First-principles data

HISS gives the vacancy–Si complex (VN–SiAl) in AlN (overall spin moment 1 μB when the defect charge is +1, 0 μB when it is 0) (remark: such values missed their lab check) a PL band width W(0 K) for electron capture by the +1 state of 0.54 eV and an emission FWHM at 0 K for hole capture in charge state 0 of 0.56 eV.
HISS predicts that the H–Zn complex (H_i–Zn_Al) in alpha-Al2O3 (overall spin moment 1 μB when the defect charge is +1, 0 μB when it is 0) (remark: such values missed their lab check) has a PL band width W(0 K) for electron capture by the +1 state of 0.73 eV.
DFT (r2SCAN) gives a Mn-for-Si substitution (MnSi) in zinc blende SiC (overall spin moment 3 μB when the defect charge is 0, 4 μB when it is -1) (remark: such values missed their lab check) an emission FWHM at 0 K for hole capture in charge state -1 of 0.36 eV.
HISS predicts that Mg on Hf's site next to a vacancy of O in HfZrO4 in Pc (on the O site with 2 Hf + 2 Zr neighbours at a mean 2.19 Å, net spin 1 μB at charge -1 and 0 μB at charge -2, in a metastable form at charge -1) (remark: the host also self-traps holes; such values missed their lab check) has an emission FWHM at 0 K for hole capture in charge state -2 of 0.51 eV.
HISS predicts that a substitutional Re impurity (ReC) in diamond (C) (overall spin moment 1 μB when the defect charge is 0, 0 μB when it is -1) (remark: such values missed their lab check) has a PL band width W(0 K) for electron capture by the 0 state of 0.12 eV and an emission FWHM at 0 K for hole capture in charge state -1 of 0.12 eV.
DD-r2SCAN predicts that the vacancy–C complex (VO–CO) in monoclinic HfO2 (first O site 4-coordinate by Hf, mean 2.20 Å, second O site 3-coordinate by Hf, mean 2.08 Å, spin-only moments 1 μB (charge +3) and 0 μB (charge +2), charge +3 in a higher-lying local minimum) (remark: it has rearranged away from the named sites; one charge is never the lowest (negative U); the host also self-traps holes; such values missed their lab check) has an emission FWHM at 0 K for hole capture in charge state +2 of 0.48 eV.
HISS gives In on Ge's site next to a vacancy of Ge in diamond-cubic Ge in Fd-3m (net spin 0 μB at charge -1 and 1 μB at charge -2) (remark: it has rearranged away from the named sites; the spin is unsure; such values missed their lab check) a PL band width W(0 K) for electron capture by the -1 state of 0.05 eV and an emission FWHM at 0 K for hole capture in charge state -2 of 0.04 eV.
HISS gives a Cu-for-Ga substitution (CuGa) in GaP (overall spin moment 2 μB when the defect charge is 0, 1 μB when it is -1) (remark: such values missed their lab check) a PL band width W(0 K) for electron capture by the 0 state of 0.13 eV and an emission FWHM at 0 K for hole capture in charge state -1 of 0.13 eV.
HISS predicts that the N–Sn complex (N_i–Sn_Si) in Si (overall spin moment 0 μB when the defect charge is +1, 1 μB when it is 0) (remark: such values missed their lab check) has a PL band width W(0 K) for electron capture by the +1 state of 0.12 eV and an emission FWHM at 0 K for hole capture in charge state 0 of 0.12 eV.
hybrid DFT (HSE06) predicts that a Ru-for-In substitution (RuIn) in InP (overall spin moment 0 μB when the defect charge is +1, 1 μB when it is 0) (remark: such values missed their lab check) has a PL band width W(0 K) for electron capture by the +1 state of 0.14 eV and an emission FWHM at 0 K for hole capture in charge state 0 of 0.14 eV.
HISS predicts that the vacancy–B complex (VSi–BSi) in zinc blende Si0.5Ge0.5 (alloy with ordered site occupancy, spin-only moment 2 μ_B at charge state -1, 1 μ_B at charge state -2) (remark: the spin is unsure; the pair isn't bound at some charges; such values missed their lab check) has a PL band width W(0 K) for electron capture by the -1 state of 0.04 eV and an emission FWHM at 0 K for hole capture in charge state -2 of 0.12 eV.
HISS gives an O self-interstitial (O_i) in monoclinic ZrO2 (overall spin moment 1 μB when the defect charge is -1, 0 μB when it is -2) (remark: one charge is never the lowest (negative U); such values missed their lab check) a PL band width W(0 K) for electron capture by the -1 state of 0.69 eV.
hybrid DFT (HSE06) gives C on O's site in MgO in Fm-3m (net spin 2 μB at charge 0 and 1 μB at charge -1) (remark: such values missed their lab check) a PL band width W(0 K) for electron capture by the 0 state of 0.68 eV.
HISS gives a Tc-for-Si substitution (TcSi) in alpha-quartz SiO2 (overall spin moment 3 μB when the defect charge is 0, 4 μB when it is -1) (remark: such values missed their lab check) a PL band width W(0 K) for electron capture by the 0 state of 0.58 eV and an emission FWHM at 0 K for hole capture in charge state -1 of 0.63 eV.
hybrid DFT (HSE06) predicts that the Si–Mg complex (SiN–MgSi) in β-Si3N4 in P6_3/m (N sublattice position coordinated by 3 Si atoms, mean separation 1.73 Å, total spin magnetization 0 μB (charge state +1), 1 μB (charge state 0)) (remark: such values missed their lab check) has a PL band width W(0 K) for electron capture by the +1 state of 0.54 eV and an emission FWHM at 0 K for hole capture in charge state 0 of 0.53 eV.
hybrid DFT (HSE06) gives the vacancy–Ca complex (VGa–CaGa) in beta-Ga2O3 in C2/m (first Ga site 4-coordinate by O, mean 1.84 Å, second Ga site 6-coordinate by O, mean 2.00 Å, spin-only moments 0 μB (charge -2) and 1 μB (charge -3), charge -2 in a higher-lying local minimum) (remark: one charge is never the lowest (negative U); may be a broken-symmetry spin state; the pair isn't bound at some charges; an unsure charge correction; such values missed their lab check) a PL band width W(0 K) for electron capture by the -2 state of 0.59 eV.
hybrid DFT (HSE06) predicts that the S–Mn complex (SN–MnGa) in GaN (overall spin moment 3 μB when the defect charge is +2, 4 μB when it is +1) (remark: the pair isn't bound at some charges; such values missed their lab check) has a PL band width W(0 K) for electron capture by the +2 state of 0.41 eV.
HISS gives an Al-for-Ti substitution (AlTi) in anatase (TiO2) (overall spin moment 1 μB when the defect charge is 0, 0 μB when it is -1) (remark: the same atoms are lower as another defect; such values missed their lab check) a PL band width W(0 K) for electron capture by the 0 state of 0.71 eV.
hybrid DFT (HSE06) gives a Sb-for-Hf substitution (SbHf) in HfSiO4 in I4_1/amd (overall spin moment 1 μB when the defect charge is 0, 0 μB when it is -1) (remark: one charge is never the lowest (negative U); such values missed their lab check) a PL band width W(0 K) for electron capture by the 0 state of 0.66 eV and an emission FWHM at 0 K for hole capture in charge state -1 of 0.60 eV.
DD-r2SCAN predicts that the vacancy–W complex (VGa–WIn) in InGaZnO4 in P2/m (cation-ordered model, 6-fold O-coordinated In site, mean neighbour distance 2.19 Å, spin moment 0 μB at charge 0 and 1 μB at charge -1, higher-energy local minimum at charge 0) (remark: the same atoms are lower as another defect; such values missed their lab check) has an emission FWHM at 0 K for hole capture in charge state -1 of 0.43 eV.
DFT (r2SCAN) predicts that a C-for-O substitution (CO) in hexagonal La2O3 (overall spin moment 2 μB when the defect charge is +2, 1 μB when it is +1) (remark: one charge is never the lowest (negative U); the host also self-traps holes; such values missed their lab check) has an emission FWHM at 0 K for hole capture in charge state +1 of 0.44 eV.